Computed values

Compound & Case & Method & Remark & Result \\
\hline
free-standing (0001) film of 6 cation layers cut from hexagonal (P-3m1) La$_2$O$_3$ & indexed on a 3.9 × 3.9 × 6.1 Å cell, 2×2 cell, bare, doped with 1 Hf for La and 1 N for O per 53 Å² cell, dopants in the middle layers & r2SCAN+rVV10 & not checked against measurements; the k-mesh can miss a band edge & IE (higher-E$_{vac}$ face) 5.55 eV; depth of the valence band maximum below the lower of the two surface vacuum levels 5.25 eV; higher-vacuum-level-side electron affinity 1.61 eV; χ (surface with lower E$_{vac}$) 1.30 eV; calculated energy gap (counting any surface states) 3.9 eV \\
freestanding (100)-oriented cubic fluorite CeO$_2$ (Fm-3m) film 6 cation layers thick & uncapped, lattice free to relax in plane, pre-relaxation areas & HSE06 on r2SCAN+rVV10 geometries & not checked against measurements; the k-mesh can miss a band edge & ionisation potential averaged over the two faces 8.16 eV; χ (mean of both faces) 4.94 eV; calculated energy gap (counting any surface states) 3.2 eV \\
unsupported 6-cation-layer ZrO$_2$ ($\bar{1}$11) slab cleaved from the monoclinic P21/c phase & 1 Zr replaced by Zn in the middle of the film, with 1 O vacancy, per 44 Å² cell, no adsorbates & one-shot HSE06 on r2SCAN+rVV10 orbitals and geometries & not checked against measurements; the k-mesh can miss a band edge & IE (higher-E$_{vac}$ face) 7.59 eV; depth of the valence band maximum below the lower of the two surface vacuum levels 7.20 eV; higher-vacuum-level-side electron affinity 2.69 eV; χ (surface with lower E$_{vac}$) 2.30 eV; calculated energy gap (counting any surface states) 4.9 eV \\
free-standing (111) slab of polar orthorhombic (Pca21) Hf$_{0.5}$Zr$_{0.5}$O$_2$ with 5 cation layers & [001] polar axis, Hf and Zr on alternating atomic planes, HF adsorbed on both surfaces at 4 per 45 Å² each & one-shot HSE06 on r2SCAN+rVV10 orbitals and geometries & this method missed its lab check; some molecules are loosely bound and turn easily; sensitive to the arrangement of H; the k-mesh can miss a band edge & E$_{vac}$ − E$_{VBM}$(bulk) at the positive polar surface 7.15 eV \\
a free-standing (101) film of 6 cation layers cut from tetragonal (P42/nmc) Hf0.5Zr0.5O2 & indexed on a 3.6 × 3.6 × 5.2 Å cell, Hf and Zr in alternate planes, with 2 H2O taken up on each face, doped with 2 La for Hf and 1 O vacancy per 45 Å² cell, dopants in the second cation layer at the face with the higher vacuum level before doping & one-shot HSE06 on r2SCAN+rVV10 orbitals and geometries & not checked against measurements; sensitive to the arrangement of H; the k-mesh can miss a band edge & ionization energy of the face with the higher pre-doping vacuum level 7.60 eV; IE on the side of the slab with the lower vacuum level before doping 6.69 eV; EA of the face with the higher vacuum level before doping 2.74 eV; EA on the side with the lower vacuum level before dopant incorporation 1.83 eV; calculated energy gap (counting any surface states) 4.9 eV \\
a free-standing (-111) film of 6 cation layers cut from monoclinic (P21/c) HfO2 & bare, doped with 2 N for O and 1 O vacancy per 44 Å² cell, dopants in the second cation layer & one-shot HSE06 on r2SCAN+rVV10 orbitals and geometries & not checked against measurements; includes a move of the O vacancy to the surface; the k-mesh can miss a band edge & depth of the valence band maximum below the vacuum level of the face near the dopants 6.97 eV; χ (dopant-side surface) 1.71 eV; E$_{vac}$ − E$_{CBM}$ at the far surface 2.26 eV; calculated energy gap (counting any surface states) 5.3 eV \\
free-standing θ-Al$_2$O$_3$(010) slab (C2/m) with 10 cation layers & H$_2$O adsorbed on both surfaces at 3 per 64 Å² each, indexed to lattice parameters 11.8, 2.9 and 5.6 Å & one-shot HSE06 on r2SCAN+rVV10 orbitals and geometries & this method missed its lab check; sensitive to the arrangement of H; the k-mesh can miss a band edge & ionization energy from the bulk VBM averaged over both surfaces 8.24 eV \\
unsupported 6-cation-layer HfO$_2$ (001) slab cleaved from the monoclinic P21/c phase & 2×1 in-plane supercell, bare slab, 1 Ca replacing Hf plus 1 O vacancy in a 53 Å² cell, dopants in the topmost cation layer & r2SCAN+rVV10 & not checked against measurements; the k-mesh can miss a band edge & depth of the valence band maximum below the vacuum level of the face near the dopants 6.48 eV; ionization energy at the surface far from the dopants 7.40 eV; χ (dopant-side surface) 2.46 eV; E$_{vac}$ − E$_{CBM}$ at the far surface 3.37 eV; calculated energy gap (counting any surface states) 4.0 eV \\
unsupported 6-cation-layer Hf$_{0.5}$Zr$_{0.5}$O$_2$ (101) slab cleaved from the tetragonal P42/nmc phase & hkl referred to a 3.6×3.6×5.2 Å cell, Hf/Zr alternating planes, clean surfaces, 2 Sc substituting Hf and 1 O vacancy per 45 Å², dopants in cation layer 2 & one-shot HSE06 on r2SCAN+rVV10 orbitals and geometries & not checked against measurements; the doped film is only metastable; the k-mesh can miss a band edge & depth of the valence band maximum below the vacuum level of the face near the dopants 6.92 eV; ionization energy at the surface far from the dopants 7.89 eV; χ (dopant-side surface) 1.44 eV; E$_{vac}$ − E$_{CBM}$ at the far surface 2.42 eV; calculated energy gap (counting any surface states) 5.5 eV \\
unsupported 6-cation-layer HfO$_2$ (101) slab cleaved from the tetragonal P42/nmc phase & indexed on a 3.6 × 3.6 × 5.2 Å cell, with 2 H2O taken up on each face, doped with 1 Al for Hf and 1 interstitial H per 45 Å² cell, dopants in the outermost cation layer at the face with the lower vacuum level before doping & r2SCAN+rVV10 & not checked against measurements; the doped film is only metastable; sensitive to the arrangement of H; the k-mesh can miss a band edge & ionization energy of the face with the higher pre-doping vacuum level 6.88 eV; IE on the side of the slab with the lower vacuum level before doping 6.54 eV; EA of the face with the higher vacuum level before doping 1.97 eV; EA on the side with the lower vacuum level before dopant incorporation 1.63 eV; calculated energy gap (counting any surface states) 4.9 eV \\
free-standing (111) slab of polar orthorhombic (Pca21) Hf$_{0.5}$Zr$_{0.5}$O$_2$ with 6 cation layers & polar axis c, Hf and Zr in alternate planes, with 1 × (OH⁻ added on the positive face and H⁺ added on the negative face), doped with 2 Y for Hf and 1 O vacancy per 45 Å² cell, dopants in the outermost cation layer at the polarization's positive face & one-shot HSE06 on r2SCAN+rVV10 orbitals and geometries & not checked against measurements; includes a lasting rearrangement of the host; sensitive to the arrangement of H; the k-mesh can miss a band edge & ionisation energy E$_I$ on the P+ side 6.76 eV; E$_{vac}$ − E$_{VBM}$ at the negative polar surface 7.03 eV; EA (positive polar face) 1.13 eV; electron affinity E$_{vac}$ − E$_C$ on the side with negative bound polarization charge 1.41 eV; calculated energy gap (counting any surface states) 5.6 eV \\
free-standing (0001) film of 8 cation layers cut from hexagonal (P-3m1) La$_2$O$_3$ & pristine surface, indexed using lattice parameters 3.9, 3.9 and 6.1 Å & r2SCAN+rVV10 & the same calculation in HSE06 missed its lab check; the k-mesh can miss a band edge & ionization energy from the bulk VBM averaged over both surfaces 5.66 eV \\